Computed values

Task: estimate the rev-vdW-DF2 result for Al(N(CH3)2) adsorbed on Al/Rh-terminated RhAl(110) precovered with 5.9 P per nm² (supercell area of 1.01 nm²) (remark: the surface itself rearranges).
Answer: closest Al(ads)–P(surf) contact 2.36 angstrom, closest Al(ads)–Rh(surf) contact 2.58 angstrom, shortest adsorbate-surface Al-Al bond length 2.67 angstrom, closest N(ads)–Al(surf) contact 2.09 angstrom, d(Al–N) in the adsorbate 1.91 angstrom and d(C–N) in the adsorbate 1.48 angstrom